DFT results

Formula	Space group	System	expt.	Theory	Remark	Result
HfZrS2Te2	-	Bi dopant on a Te site (BiTe) (next to 2 Hf and 1 Zr) in a sheet, 8.33% Bi-doped	-	DFT (PBEsol)	-	mean density of states in a window of roughly ±0.4 eV centred on EF 0.289 states/eV per atom
K2NiF4-type Sr2VO4	-	(100) slab, slab thickness = 3.8 Å	-	r²SCAN+rVV10	-	mean density of states in a window of roughly ±0.2 eV centred on EF 0.188 states/eV per atom; spin polarization P close to the Fermi level 100 %; largest local spin magnetic moment μ_spin 0.819 μB
LaNbO4	I41/a	(101) surface, 9.7 Å film	-	r²SCAN+rVV10+SOC	doubtful: it includes the strain energy of another functional's geometry	E_surf 1.22 J/m^2
wurtzite-stannite Cu2ZnGeS4	-	vanadium dopant on a Cu site, 1 in every 8 substituted	-	DFT (PBEsol)	doubtful: the moment doesn't fit the electron count, so bands are partly filled on this k-mesh	M_tot per cell 3.777 μB; largest local spin magnetic moment μ_spin 2.174 μB
Au2Ag3	R-3m	-	-	SCAN+rVV10	doubtful: it includes the strain energy of another functional's geometry	heat of formation -0.05 eV per atom
ordered Sc0.75Ga0.25N	C2/m	Ge dopant on a Ga site (GeGa), 1 in every 4 substituted	-	r2SCAN meta-GGA	-	energy of substitution 1.67 eV
Zr3GaO	Cmcm	-	-	DFT (PBEsol)	-	heat of formation -1.46 eV per atom
BaCrS3	P6_3/mmc	(10-10) slab, slab thickness = 5.7 Å	-	PBEsol+DMFT	-	largest long-lived d-shell local moment in the paramagnetic state 2.199 μB; max. instantaneous d moment 2.659 μB
Ti2TaNb8	C2/m	-	-	DFT (PBEsol)	-	bulk elastic modulus 168 GPa
KCa2O6I	R3	neutral Ca-site vacancy (VCa) (site 1 of 2), 40-atom host supercell	-	mBEEF	-	M_tot per cell 2 μB; largest local spin magnetic moment μ_spin 0.364 μB
Cu3AuLi16	I4/m	-	-	HSE06 hybrid DFT	-	calculated band gap 0.00 eV
MgCN2	R-3m	-	-	vdW-DF2	-	hole effective mass mh* harmonically averaged over directions 1.266 m_0
IrIn2	Fm-3m	(110) surface, 8.9 Å film	-	HSE06 hybrid DFT	-	calculated band gap 0.00 eV
Rh2PdPtO4	P2/m	-	-	MACE-MPA-0 (machine-learned potential)	-	mixing energy relative to RhPdO2 and RhPtO2 in the R-3m structure 21.00 meV per atom
Hg2ZnSeTe2	P3m1	neutral Se-on-Hg antisite (SeHg) (next to 4 Te), 24-atom host supercell	-	HISS	-	calculated width of the largest electronic gap close to EF 0.514 eV; calculated HOMO-LUMO energy gap ΔEHL 0.514 eV; M_tot per cell 2 μB; largest local spin magnetic moment μ_spin 0.672 μB
Sc3ZnAl2	P4/mmm	Li dopant on a Zn site (LiZn), 1 in every 4 substituted	-	PET-OMat-S (machine-learned potential)	-	energy of substitution 0.81 eV
gray Se	-	substitutional Mo atom (MoSe), 1.85% Mo-doped	undoped Se (hexagonal, P3121): band gap 1.74 eV (300 K)	rVV10	-	calculated width of the largest electronic gap close to EF 0.208 eV; calculated HOMO-LUMO energy gap ΔEHL 0.208 eV
Hf2Au3Cu	-	(110) thin film, ~7 Å thick, outermost Au replaced by Ag	-	HSE06 hybrid DFT	-	calculated band gap 0.00 eV
Al6P4AsSb	Pm	Te dopant on a P site (TeP) (site 4 of 4), 1 in every 16 substituted	-	HSE06 hybrid DFT	-	calculated width of the largest electronic gap close to EF 1.144 eV; calculated HOMO-LUMO energy gap ΔEHL 0.000 eV
α-Ga2O3	R-3c	(11-20) slab, slab thickness = 7.5 Å	Ga2O3 (C2/m): electron affinity 4 eV (approximate)	HISS	-	conduction band minimum below the vacuum level 4.53 eV
ScTiVIr2	I-4m2	-	-	r2SCAN meta-GGA	-	ρ 9.875 g/cm3; mean distance to the closest neighbouring atom 2.609 angstrom; average bond length from Sc to its 16 closest atoms 3.250 angstrom
BaCu2Sb2Se6	P-1	(010) slab, slab thickness = 13.6 Å	-	r2SCAN meta-GGA	-	ionization energy 5.40 eV
Rh3Cu7	C2/m	(110) slab, slab thickness = 14.1 Å	-	HSEsol	doubtful: it includes the strain energy of another functional's geometry	E_surf 2.02 J/m^2
Ag3TeSe4	Pmn2_1	(110) slab, slab thickness = 11.0 Å	-	DFT (PBEsol)	-	ionization energy 5.19 eV
V4W3Mn	P4/mmm	-	-	r²SCAN+rVV10	-	mean atomic volume 13.7 Å³ per atom
CoIn2	-	(101) thin film, ~8 Å thick, outermost Co replaced by Ir	-	DFT (PBEsol)	-	E_vac − EF 4.35 eV
chalcopyrite CuBSe2	-	Ge dopant on a B site (GeB), 1 in every 8 substituted	-	optB86b-vdW+U	doubtful	calculated width of the largest electronic gap close to EF 0.803 eV
Y2Pt6Si	C2/m	-	-	OFR2	-	mean density of states in a window of roughly ±0.2 eV centred on EF 0.388 states/eV per atom
Ta3WMn2	-	(101) thin film, film thickness ~12 Å, {310}-oriented with respect to the parent cubic axes	-	HSE06 hybrid DFT	-	mean density of states in a window of roughly ±0.2 eV centred on EF 0.381 states/eV per atom; spin polarization P close to the Fermi level 18.32 %; largest local spin magnetic moment μ_spin 4.107 μB
Y3AgZn2	P4/mmm	(101) slab, slab thickness = 10.1 Å	-	r2SCAN meta-GGA	-	mean distance to the closest neighbouring atom 3.011 angstrom; separation of the film's two opposite outermost atomic planes 8.828 angstrom; minimum interatomic distance 2.931 angstrom
TiS3	P2_1/m	Zn dopant on a Ti site (ZnTi), 1 in every 8 substituted	-	r²SCAN+D3(BJ)	-	lattice constant a 5.025 angstrom; lattice constant b 3.406 angstrom; lattice parameter c 8.896 angstrom; average bond length at the dopant site (8 nearest neighbors) 2.711 angstrom; change in average atomic volume 2.329 %
Al2SbBi	I-42d	(110) slab, slab thickness = 4.4 Å	-	sX-LDA	-	conduction band minimum below the vacuum level 3.72 eV